Simulation summary

## brownmillerite La₂Co₂O₅, T = 300 K
r2SCAN+U results
lattice thermal conductivity κL in the a direction: 2.3 W m-1 K-1
lattice thermal conductivity along the b axis: 2.1 W m-1 K-1
phonon thermal conductivity parallel to c: 2.7 W m-1 K-1

## La2Co2AlC (Immm)
r2SCAN meta-GGA results
average La vibrational frequency ωav: 93 cm⁻¹
average Co vibrational frequency ωav: 186 cm⁻¹
average Al vibrational frequency ωav: 250 cm⁻¹
average C vibrational frequency ωav: 525 cm⁻¹

## Se (C222₁)
r2SCAN and r2SCAN+rVV10 results
highest linear electro-optical (Pockels) coefficient: 3.91 pm/V
maximum electro-optic figure of merit n³r: 81.9 pm/V
maximum electro-optic figure of merit n³r/ε (ε along the field): 10.8 pm/V

## BaLaBS₄ (P2₁/m)
r2SCAN meta-GGA results
rms vibrational amplitude of barium along a single axis at T = 0 K: 0.042 angstrom
rms vibrational amplitude of lanthanum along a single axis at T = 0 K: 0.039 angstrom
rms vibrational amplitude of boron along a single axis at T = 0 K: 0.061 angstrom
rms vibrational amplitude of sulfur along a single axis at T = 0 K: 0.054 angstrom

## SrCaNF (R3m)
r2SCAN meta-GGA results
Kurtz–Perry effective second-harmonic generation coefficient dKP: 8.06 pm/V
maximum second-order NLO coefficient d for co-polarized fundamental and SH waves: 12.1 pm/V
Miller's delta: 0.257 pm/V

## NaSrFeF₆ (P2₁2₁2₁), T = 300 K
r2SCAN+U results
median mean free path of heat carriers: 2.7 nm
median heat-carrier speed: 1.7 km/s
thermal-conductivity-weighted median phonon lifetime: 1.6 ps

## GeSe (R3̄m), p-type conduction
HSE06 + SOC results
peak relaxation-time-normalized power factor at 300 K: 4.8 ×10¹⁰ W/(m K² s)
peak relaxation-time-normalized power factor at 600 K: 13 ×10¹⁰ W/(m K² s)
peak relaxation-time-normalized power factor at 900 K: 22 ×10¹⁰ W/(m K² s)

## Zn₃Ti₂O₇ (Cmc2₁), n-type conduction
HSE06 + SOC results
Seebeck coefficient at 900 K and a carrier concentration of 1e+18 cm⁻³: -847 uV/K
Seebeck coefficient at 900 K and a carrier concentration of 1e+19 cm⁻³: -649 uV/K
Seebeck coefficient at 900 K and a carrier concentration of 1e+20 cm⁻³: -451 uV/K
Seebeck coefficient at 900 K and a carrier concentration of 1e+21 cm⁻³: -256 uV/K

## MgCdGe2P4 (I-4)
r2SCAN meta-GGA results
largest ωLO among the polar modes: 404 cm⁻¹

## SnP₂Se₆ (R3), T = 300 K
r2SCAN+rVV10 results
median velocity of phonons carrying heat along the best-conducting direction: 1.6 km/s
median τph (heat carriers, highest-κ direction): 20 ps

## beta-PbO
r2SCAN and r2SCAN+rVV10 results
optical dielectric constant: 6.21
ionic permittivity: 69.0
index of refraction: 2.49
Δn: 0.173
below-gap reflectance: 0.183
electronic dipole polarizability: 5.82 Å³ per formula unit
experiment: refractive index 2.61 (massicot, at 589 nm), size of the birefringence 0.2 (massicot)

## La₃Te₂S (P3̄m1)
PBEsol + SOC results
ωp: 3.8 eV
r.m.s. band velocity at the Fermi level: 0.48 ×10⁶ m/s
total DOS at the Fermi level (both spins): 0.69 per eV per atom
electron-phonon coupling parameter λep: 0.37
electron-phonon coupling parameter for transport: 0.42
λtr-weighted median phonon energy: 11 meV

## Sr₄RhNbO₈ (Cmmm)
r2SCAN + SOC results
undoped a-axis Seebeck coefficient at 900 K: -856 uV/K
undoped b-axis Seebeck coefficient at 900 K: 1280 uV/K
thermoelectric power of the undoped crystal parallel to the c axis at 900 K: -859 uV/K

## ordered ZnSn₀.₅Si₀.₅N₂ (Pmn2₁)
r2SCAN + SOC results
undoped conductivity σ divided by scattering time τ at 900 K: 0.00039 ×10¹⁸ per Ω m s

## K₂Li₃FeO₄ (P2₁/c)
r2SCAN+U results
rms vibrational amplitude of potassium along a single axis at T = 298 K: 0.120 angstrom
rms vibrational amplitude of lithium along a single axis at T = 298 K: 0.108 angstrom
rms vibrational amplitude of iron along a single axis at T = 298 K: 0.077 angstrom
rms vibrational amplitude of oxygen along a single axis at T = 298 K: 0.096 angstrom

## Ga₄Al₂O₉ (P3̄c1), T = 300 K
r2SCAN meta-GGA results
frequency at 50% cumulative lattice thermal conductivity for 100 nm grains: 108 cm⁻¹
frequency at 90% cumulative lattice thermal conductivity for 100 nm grains: 243 cm⁻¹

## FeGeMoO₆ (P4₂nm), T = 600 K
r2SCAN+U results
frequency at 50% cumulative lattice thermal conductivity for 100 nm grains: 112 cm⁻¹
frequency at 90% cumulative lattice thermal conductivity for 100 nm grains: 278 cm⁻¹

## LaPtSbO₆ (P312), n-type conduction
HSE06 + SOC results
Seebeck coefficient at 300 K and a carrier concentration of 1e+18 cm⁻³: -641 uV/K
Seebeck coefficient at 300 K and a carrier concentration of 1e+19 cm⁻³: -444 uV/K
Seebeck coefficient at 300 K and a carrier concentration of 1e+20 cm⁻³: -260 uV/K
Seebeck coefficient at 300 K and a carrier concentration of 1e+21 cm⁻³: -121 uV/K

## Cs₂Pd₃Se₄ (Fmmm)
r2SCAN+rVV10 results
enthalpy of formation: -0.86 eV atom⁻¹

## Sr₆ScAl(BO₃)₆ (R3̄)
r2SCAN meta-GGA results
V/N: 11.8 Å^3/atom

## ordered K₁.₅Na₀.₅PO₃F (P3̄m1)
r2SCAN meta-GGA results
remark: without LO-TO splitting
maximum zone-center phonon frequency (no LO-TO splitting): 1163 cm⁻¹

## ordered Sr₀.₅Ca₀.₅O₂ (C2)
r2SCAN meta-GGA results
linear strain along a (%) per 1% increase in volume: 0.16
percentage b-axis strain at 1% volumetric strain: 0.47
percentage change in lattice constant c for a volume change of 1%: 0.26

## CdS (R3m)
HSE06 hybrid DFT results
optical dielectric constant: 5.11
index of refraction: 2.26
Δn: 0.011
below-gap reflectance: 0.149
electronic dipole polarizability: 6.91 Å³ per formula unit
experiment: CdS (P63mc): electronic permittivity 5.27 (298 K), refractive index 2.32, size of the birefringence 0.014 (single crystal, at 550 nm)

## CaBi₂F₁₂ (P1̄)
r2SCAN+rVV10 results
phonon contribution to the Helmholtz free energy (T = 50 K): 48 meV/atom
phonon contribution to the Helmholtz free energy (T = 100 K): 44 meV/atom
phonon contribution to the Helmholtz free energy (T = 200 K): 28 meV/atom
phonon contribution to the Helmholtz free energy (T = 298 K): 2 meV/atom
phonon contribution to the Helmholtz free energy (T = 600 K): -115 meV/atom
phonon contribution to the Helmholtz free energy (T = 1000 K): -328 meV/atom